TiSiC2 (space group R3m, #160), uniaxially strained by +1.6% along [11-20] by HSE06+D3(BJ) → computed lowest direct bandgap 2.238 eV